## SiH2F2 adspecies on the Si termination of Mo3Si(110)
detailed balance with unit sticking on r²SCAN+rVV10//rev-vdW-DF2 results
remark: the same calculation in rev-vdW-DF2 missed its lab check on binding energies
log10 of the desorption rate constant in s⁻¹ at 200 °C: 0.1
log10 of the desorption rate constant in s⁻¹ at 300 °C: 3.0
log10 of the desorption rate constant in s⁻¹ at 400 °C: 5.1

## the aqueous cleavage of the Ge-O bond of Ge(OH)3-OGeH3 (a cluster model of GeO2) by HF, 3 further explicit waters, etchant at 1 mol/L, associative path
r²SCAN-D4/SMD//B3LYP-D4 results
remark: this method missed its lab check
ΔG(separated reactants → reactant complex) at 25 °C: 10.9 kJ mol⁻¹
ΔG(separated reactants → TS1) for Ge-F formation with 2 H transfers at 25 °C: 33.1 kJ mol⁻¹
relative Gibbs energy of intermediate 1 (adduct, 25 °C, separated reactants = 0): 7.9 kJ mol⁻¹
Gibbs free energy of the second intermediate (adduct) relative to the separated reactants at 25 °C: 3.8 kJ mol⁻¹
free energy at 25 °C of the third activated complex (cleavage of the Ge-O bond) with the separated reactants taken as zero: 22.6 kJ mol⁻¹
ΔG of the product complex vs. separated reactants (25 °C): 14.8 kJ mol⁻¹

## amorphous InGaZnO4 generated with a cooling rate of 3 K/ps, O atom (neighbours Ga at 1.89 Å (which has 4 O), In at 2.09 Å (6 O), Zn at 2.18 Å (3 O), In at 2.18 Å (6 O); 2.99 Å from the defect) at interstitial H (charge -1; as H on metal; nearest metals Zn at 1.5 Å, Ga at 2.5 Å, Ga at 2.7 Å, In at 2.9 Å and Ga at 3.0 Å)
r2SCAN results
remark: such values missed their lab check; a learned potential made the glass; usually not the lowest form at this charge; includes a lasting rearrangement of the glass
C_Q(¹⁷O): 3.68 MHz
η (EFG): 0.51

## H_ad on free-standing ML 2H-WS2
r²SCAN+rVV10 results
remark: not checked against measurements
zero-charge defect formation energy, H2 gas reservoir: 1.87 eV

## wurtzite-type AlN with zinc substituted on 16.7% and titanium on 16.7% of the cation sites, (0001) film at -1% biaxial strain, one quasi-random Al32Zn8Ti8N48 cell
r2SCAN results
remark: the same calculation in r2SCAN+rVV10 missed its lab check
kt²: 4.5 %

## TiO2 with a rutile-type crystal structure, (111) film strained 50% of the way to the lattice of MoO2, space group C2/c, the ideal rutile cell's axes a ≤ b
PBEsol results
remark: the same calculation in r2SCAN+rVV10 missed its lab check; r2SCAN+rVV10 missed a lab check of how strain shifts anatase's soft mode; undoped rutile TiO2 comes out much too soft
frequency of the a-polarised soft phonon: 104 cm⁻¹
soft-mode wavenumber along b: 104 cm⁻¹
ω_soft (E ∥ c): 53 cm⁻¹
soft-mode share of the a-axis lattice permittivity: 0.23
soft-mode fraction of the ionic dielectric constant along b: 0.23
soft-mode fraction of the ionic dielectric constant along c: 0.10

## reaction MoH2Cp2(g) + 20/3 O3(g) → Mo(s) + 10 CO2(g) + 6 H2(g)
rev-vdW-DF2 results
remark: this method missed its lab check, putting depositions too far uphill
reaction energy (electronic): -49.22 eV
ΔG at 200 °C with each gas at 1 bar: -54.81 eV
ΔG at 300 °C with each gas at 1 bar: -55.86 eV
ΔG at 400 °C with each gas at 1 bar: -56.91 eV

## otherwise H-covered 4H-SiC(0001) with bilayer steps, reaction B(CH3)3(g) → B(CH3)2* + CH3* (dissociative adsorption; B(CH3)2 goes to the C atom and CH3 to the Si atom) at an atom of a step's edge and a top atom bonded to it (bare C and bare Si), 2.62 nm² cell
RPBE//r²SCAN+rVV10 results
remark: not checked against measurements
precursor-state adsorption energy before reaction (negative = bound): 0.28 eV
reaction energy relative to the separated reactants: -1.14 eV

## amorphous indium gallium zinc oxide with an atomic ratio of In:Ga:Zn = 1:2:1, O vacancy holding one H (charge 0; as H on metal; the missing O was bonded to 2 In, 1 Ga and 1 Zn; nearest metals In at 1.7 Å, Zn at 1.9 Å, Ga at 2.5 Å, In at 2.7 Å and Zn at 3.9 Å)
HSE06 results
remark: not checked against measurements; a learned potential made the glass
energy above the average of the two neighbouring charge states (positive values indicate a form that is never stable): 1.01 eV

## a-SiO2 (4.1 OH/nm²), reaction O-H* + MoCl5 → O-MoCl4* + HCl at a full inhibitor layer of dichlorodimethylsilane (bound by SiMe2Cl2 + H* → SiC2H6Cl* + HCl; 2.8 per nm²), less one molecule per cell,, 1.45 nm² cell
HSE06-D3(BJ)//r²SCAN+rVV10 results
remark: not checked against measurements; one patch of a glass that a learned potential made; the slab has a lower form
apparent barrier (transition state vs. separated reactants): 0.16 eV
barrier height measured from the adsorbed state: 1.01 eV
shift of the transition-state energy by the inhibitor, inhibited less uninhibited surface, each at its best site: 0.67 eV
reaction energy from the separated reactants to the adsorbed products: -0.52 eV
energy of the separated products relative to the separated reactants: -0.31 eV

## bare IrO2(110), surface O atom (bonded to 3 Ir; 1.1 Å below the surface's top heavy atom; one of 12 alike)
RPBE ΔSCF on r²SCAN+rVV10 geometries results
remark: its lab check passed, but had no case like this; the thin slab distorts
BE(O 1s) relative to the Fermi edge with single-line experimental calibration: 530.25 eV
E_B(O 1s) − E_B(substrate O 1s): -0.05 eV

## β-Si3N4(0001) slab terminated by 6.0 NH2 and 6.0 NH per square nanometer of surface, surface N atom (bonded to 2 H and 2 Si; donating 2 H bonds to N; 1.4 Å below the adsorbate-free surface's top heavy atom) beside the adsorbed product of the step N-MoCl4* + N2H4 → N-MoCl3(NHNH2)* + HCl (earlier: MoCl5 binds at N-H and loses Cl as HCl), coverage 0.67 per nm²
HSE06 ΔSCF on r²SCAN+rVV10 geometries results
remark: its lab check passed, but had no case like this; the product may have lower forms
N 1s core-electron binding energy (CEBE) from the adsorbate-free substrate's vacuum level on a scale anchored to one measured line: 402.90 eV
E_B(N 1s) − E_B(substrate N 1s): 2.47 eV

## the reaction Al(CH2CHCH2)(N(CH3)2)* → Al(N(CH3)2)* + CH2CHCH2* on Al/Ir-terminated IrAl(110)
rev-vdW-DF2 results
remark: this method missed its lab check
activation energy from the adsorbed reactant: 0.47 eV

## gas-phase dissociation GeH2Ph⁺ → GeHPh + H⁺
ωB97M-V//ωB97X-D3(BJ) results
remark: not checked against measurements
energy change on dissociation at 0 K: 8.91 eV

## the reaction H2* + O* → OH* + H* on Si-terminated hexagonal MoSi2(10-11)
rev-vdW-DF2 results
TS bond distance of the cleaving H–H bond: 0.88 angstrom
d_TS(H-O), forming bond: 1.48 angstrom
magnitude of the TS imaginary frequency with the slab atoms held fixed: 798 cm⁻¹
net charge on the adsorbate at the saddle point (Bader partitioning): -1.37 e
ZPE correction to E_a,fwd: 0.05 eV

## amorphous indium gallium zinc oxide with an atomic ratio of In:Ga:Zn = 1:3:6, O atom (bonded to 1 Ga and 2 Zn; 3.89 Å from the defect) at interstitial H (charge +1; as a hydroxyl; nearest metals Zn at 2.4 Å, Ga at 2.5 Å, Zn at 2.6 Å, Zn at 2.8 Å and Zn at 2.9 Å)
r2SCAN results
remark: such values missed their lab check; a learned potential made the glass
C_Q(¹⁷O): 5.02 MHz
η (EFG): 0.08